Calculated properties

Formula	Case	Functional	Remark	Result
a Ge vacancy near the interface of SiO2 on Si0.75Ge0.25(110) strained to Si	2.9 Å into the Si0.75Ge0.25 from interface 1, at a site bonded to 1 Ge + 3 Si	r2SCAN meta-GGA	one site in one model; not converged with the cell's size; the same calculation in HSE06 missed its lab check	defect transition level (0/-1) above E_V of Si0.75Ge0.25 0.29 eV
B on Si's site with added H near the interface of pseudomorphic Si0.75Ge0.25 on Si(001)	7.6 Å into the Si0.75Ge0.25 from interface 1	HISS	one site in one model; one charge is only metastable; the passivant doesn't stay bonded at the defect; the same calculation in HSE06 missed its lab check	defect transition level (0/-1) above E_V of Si0.75Ge0.25 2.12 eV; defect transition level (0/-2) above E_V of Si0.75Ge0.25 1.37 eV